Simulation summary

We ran DFT-LDA on CoNi$_{3}$Ge$_{4}$ in R3, no. 146 and found that its density of states at the Fermi energy is 0.601 states/eV per atom. When MoGeC$_{2}$ in P6$_{3}$mc, no. 186 (at 6 GPa) is calculated with WC, the density of states at the Fermi energy is 0.220 states/eV per atom. When copper antimony disulfide in C2/m, no. 12 is calculated with DFT (PBEsol), the density of states at the Fermi energy is 0.142 states/eV per atom. When ZrSnSe4 in P2/m is calculated with r2SCAN meta-GGA, the density of states at the Fermi energy is 0.166 states/eV per atom. When Hf$_{3}$Co$_{3}$Ge$_{2}$Si in P$\bar{6}$2m, no. 189 is calculated with DFT (PBEsol), the density of states at the Fermi energy is 0.767 states/eV per atom and the spin polarization near E$_{F}$ is -11.37 %. We ran DFT (PBE) on Cu$_{5}$NiSn$_{2}$ in Amm2, no. 38 (at 7.5 GPa) and found that its density of states at the Fermi energy is 0.375 states/eV per atom. We ran r2SCAN meta-GGA on TiTa in Cmmm, no. 65 (-0.5% equibiaxial strain in (010)) and found that its density of states at the Fermi energy is 1.701 states/eV per atom, its average v$_{F}$ is 3.601 10⁵ m/s, its energy relative to the unstrained structure is 0.542 meV atom⁻¹ and its half-trace of the in-plane stress tensor (compression negative) is -0.980 GPa. We ran DFT (PBEsol) on SnGa in P6$_{3}$mc, no. 186 and found that its density of states at the Fermi energy is 0.406 states/eV per atom and its average v$_{F}$ is 8.918 10⁵ m/s. Experiment gives unstrained Mn4N (ε, Pm-3m) an ordered moment of 3.85 μB (for Mn, 77 K, corner site Mn I (0,0,0), neutron diffraction). When Mn4N in Pm-3m (+2.4% biaxial strain in the (111) plane) is calculated with DFT (PBEsol) (remark: doubtful), the density of states at the Fermi energy is 1.103 states/eV per atom, the spin polarization near E$_{F}$ is 60.11 %, the largest local magnetic moment (spin contribution) is 3.121 μB, the energy relative to the unstrained structure is 16.53 meV atom⁻¹ and the half-trace of the in-plane stress tensor (compression negative) is 10.36 GPa. When TiNbS$_{4}$ in Cmmm, no. 65 is calculated with rSCAN, the density of states at the Fermi energy is 0.492 states/eV per atom. We ran DFT (PBE) on InGaCuO$_{4}$ in R3m, no. 160 and found that its density of states at the Fermi energy is 0.059 states/eV per atom, its spin polarization near E$_{F}$ is -76.28 % and its largest local magnetic moment (spin contribution) is 0.746 μB. When an ultrathin sheet of V$_{2}$Se$_{2}$Te is calculated with DFT (PBEsol), the density of states at the Fermi energy is 0.723 states/eV per atom, the spin polarization near E$_{F}$ is 52.39 % and the largest local magnetic moment (spin contribution) is 1.891 μB.